First-principles data

Q: What does HSE06 give for Pa2O4S in R-3m, No. 166?
A: The calculated electronic band gap is 2.37 eV.

Task: estimate the HSE06 result for Cr2Na3SbTe6 in C2/m, No. 12.
Answer: calculated electronic band gap 0.60 eV